Simulation summary

formula & system & theory & remark & stable charge with the Fermi level at the VBM of amorphous InGaZnO4 [e] & stable charge with the Fermi level at the CBM of amorphous InGaZnO4 [e] \\
\hline
C_O close to the interface of the a-SiO$_2$/a-InGaZnO$_4$ heterostructure, model no. 2 & d$_{int}$ = 6.6 Å (in a-InGaZnO$_4$, from interface #1) & TASK & one site in one model; shallow levels aren't counted; includes a wider rearrangement of the stack & 4 & -2 \\
S-decorated O vacancy near the interface of amorphous Al$_2$O$_3$ on amorphous InGaZnO$_4$ & d$_{int}$ = 1.2 Å (in a-Al$_2$O$_3$, from interface #1) & HSE06 & one site in one model; shallow levels aren't counted & 2 & 0.00 \\